Calculated properties

Nb5V3C3N5 in P3m1, trigonal by DFT-r2SCAN -> formation energy -0.90 eV per atom
RhPt8 in I4/mmm, tetragonal by r2SCAN+SOC -> formation energy 0.00 eV per atom
ThSi2-type YSi2 in I41/amd by DFT-r2SCAN -> formation energy -0.58 eV per atom
ZrSe2I2 in C2/m, monoclinic by r2SCAN+SOC (remark: doubtful: it includes the strain energy of another functional's geometry) -> formation energy -1.13 eV per atom
Sc4Ni2GaGe4 in C2/m, monoclinic by SevenNet-0 (machine-learned potential) -> formation energy -0.81 eV per atom
Zr2PbC in P6_3/mmc, hexagonal by r2SCAN+SOC (remark: doubtful: it includes the strain energy of another functional's geometry) -> formation energy -0.84 eV per atom
Zn2SiO4-V in Imma by LAK (remark: doubtful: it includes the strain energy of another functional's geometry) -> formation energy -2.27 eV per atom [expt.: Zn2SiO4 (R-3): formation enthalpy -1636.7 kJ/mol (298 K)]
Au7Cd2Ga2 in C2/m, monoclinic by DFT-r2SCAN -> formation energy -0.14 eV per atom
Zr3Ir in Pm-3n, cubic by vdW-DF3-opt2 (remark: doubtful: it includes the strain energy of another functional's geometry) -> formation energy -0.47 eV per atom
TiMoC in R3m, rhombohedral by r2SCAN+SOC -> formation energy -0.48 eV per atom
Zr2AuZn in P4/mmm, tetragonal by DFT-r2SCAN -> formation energy -0.40 eV per atom
Ba2Mg6Si3 in P-62m, hexagonal by SevenNet-l3i5 (machine-learned potential) -> formation energy -0.21 eV per atom
MnGaAl2 in I4/mmm, tetragonal by DFT-r2SCAN -> formation energy -0.17 eV per atom
Al4PN3 in Pm-3m, cubic by vdW-DF3-opt2 -> formation energy -0.63 eV per atom
PtSe in P4_2/m, tetragonal by DFT-PBEsol -> formation energy -0.28 eV per atom
Sc5Sb2P2Se in C2/m by DFT-PBEsol -> formation energy -1.32 eV per atom